{"compound": "cubic SrBi3", "space_group": "Pm-3m", "system": "r2SCAN structure", "method": "HSE06 hybrid DFT", "remark": "without dispersion, so weakly bound layers or chains may lie too far apart", "resistivity–mean free path product, constant-λ approximation [×10⁻¹⁶ Ω m²]": 13.1}
{"compound": "RbTe6", "space_group": "C2/c", "system": "r2SCAN structure, axes b < a < c", "method": "HSE06 hybrid DFT", "remark": "without dispersion, so weakly bound layers or chains may lie too far apart", "ρ×λ figure of merit (constant mean free path, from the isotropic average of the conductivity tensor) [×10⁻¹⁶ Ω m²]": 40.7}
{"compound": "orthorhombic HfWSi", "space_group": "Pnma", "system": "r2SCAN structure, axes b < a < c", "method": "DFT (PBEsol)", "(ρ₀λ)_a, constant mean free path [×10⁻¹⁶ Ω m²]": 15.7, "product of bulk resistivity and electron mean free path for current along b, with constant mean free path [×10⁻¹⁶ Ω m²]": 25.4, "ρλ along the c axis at constant λ [×10⁻¹⁶ Ω m²]": 20.4, "ρ×λ figure of merit (constant mean free path, from the isotropic average of the conductivity tensor) [×10⁻¹⁶ Ω m²]": 19.7}
{"compound": "orthorhombic Ca2In", "space_group": "Pnma", "system": "r2SCAN structure, axes b < a < c", "method": "DFT (PBEsol)", "(ρ₀λ)_a, constant mean free path [×10⁻¹⁶ Ω m²]": 34.7, "product of bulk resistivity and electron mean free path for current along b, with constant mean free path [×10⁻¹⁶ Ω m²]": 27.5, "ρλ along the c axis at constant λ [×10⁻¹⁶ Ω m²]": 61.0, "ρ×λ figure of merit (constant mean free path, from the isotropic average of the conductivity tensor) [×10⁻¹⁶ Ω m²]": 36.7}
{"compound": "rhombohedral ZrTi2Ni9", "space_group": "R-3m", "system": "r2SCAN structure", "method": "LAK", "(ρ₀λ)_a, constant mean free path [×10⁻¹⁶ Ω m²]": 75.8, "ρλ along the c axis at constant λ [×10⁻¹⁶ Ω m²]": 34.3, "ρ×λ figure of merit (constant mean free path, from the isotropic average of the conductivity tensor) [×10⁻¹⁶ Ω m²]": 54.0}
{"compound": "hexagonal YAgSi", "space_group": "P-62m", "system": "r2SCAN structure", "method": "DFT (PBEsol)", "(ρ₀λ)_a, constant mean free path [×10⁻¹⁶ Ω m²]": 104, "ρλ along the c axis at constant λ [×10⁻¹⁶ Ω m²]": 49.1, "ρ×λ figure of merit (constant mean free path, from the isotropic average of the conductivity tensor) [×10⁻¹⁶ Ω m²]": 75.6}
{"compound": "tetragonal Y2MgCu2", "space_group": "P4/mbm", "system": "r2SCAN structure", "method": "HSE06 hybrid DFT", "(ρ₀λ)_a, constant mean free path [×10⁻¹⁶ Ω m²]": 12.1, "ρλ along the c axis at constant λ [×10⁻¹⁶ Ω m²]": 10.9, "ρ×λ figure of merit (constant mean free path, from the isotropic average of the conductivity tensor) [×10⁻¹⁶ Ω m²]": 11.7}
{"compound": "hexagonal Mg3Au", "space_group": "P6_3cm", "system": "r2SCAN structure", "method": "r2SCAN+SOC", "(ρ₀λ)_a, constant mean free path [×10⁻¹⁶ Ω m²]": 16.4, "ρλ along the c axis at constant λ [×10⁻¹⁶ Ω m²]": 21.8, "ρ×λ figure of merit (constant mean free path, from the isotropic average of the conductivity tensor) [×10⁻¹⁶ Ω m²]": 17.9}